DFT results

hybrid DFT (HSE06) predicts that the (010) surface of MgZnS2 (Pna21) (ending in MgZnS2 over MgZnS2, pattern: 2 of 2 that end so, from the bulk band edges) has an electron affinity (EA) of 2.94 eV.